Task: estimate the DFT-PBEsol result for the Sc₂Fe₂CSn₂(010) surface in No. 12 (8.4 Å thin film).
Answer: surface energy 1.67 J/m2

Task: estimate the HISS result for the Ti₂MnIn(110) surface in No. 123 (4.3 Å thin film) (remark: doubtful: it includes the strain energy of another functional's geometry).
Answer: surface energy 2.10 J/m2

Task: estimate the SevenNet-0 (machine-learned potential) result for the Ta₄FeRh(101) surface in No. 124 (7.8 Å thin film).
Answer: surface energy 2.46 J/m2

Q: What does MACE-MPA-0 (machine-learned potential) give for the Sc₄BBr₃Cl₂(010) surface in No. 12 (7.2 Å thin film)?
A: The surface energy is 0.75 J/m2.

Q: What does DFT-HSE06 give for the Sc₃Rh(010) surface in No. 62 (4.2 Å thin film) (remark: doubtful: it includes the strain energy of another functional's geometry)?
A: The surface energy is 1.30 J/m2.

Q: What does DFT-PBEsol give for the Ta₄Nb₅(101̄0) surface in No. 164 (4.0 Å thin film)?
A: The surface energy is 2.76 J/m2.

Task: estimate the DFT-PBEsol result for the InGa₂Al₂N₅(110) surface in No. 107 (6.4 Å thin film).
Answer: surface energy 0.91 J/m2

Task: estimate the BEEF-vdW result for the (100) surface of AgGaTe2 in P21/c (7.6 Å film) (remark: doubtful: it includes the strain energy of another functional's geometry).
Answer: surface energy 0.13 J/m2